DFT results

Compound; System; Theory; Remark; Apparent activation energy relative to the gas-phase reactant [eV]
Al(CH3)2I* → Al(CH3)2* + I* on Mo(110); -; RPBE//rev-vdW-DF2; "the path may rise further; only an estimate, as no saddle converged; a reactant or product has no intact minimum"; 0.13
elementary step O2* → 2O* on Rh(111) in the presence of 6.0 CO* per nm²; cell cross-section 1.01 nm^2; optB88-vdW//rev-vdW-DF2; "the same calculation in rev-vdW-DF2 missed its lab check on clean surfaces' barriers; any barrier to entering the layer is left out"; -1.44
reaction Ru(EtCp)(dmpd)* → Ru(CH3C(CH2)CC(CH2)CH3)(EtCp)* + H* on Ru(10-11); dmpd: 2,4-dimethylpentadienyl; RPBE//rev-vdW-DF2; -; 1.49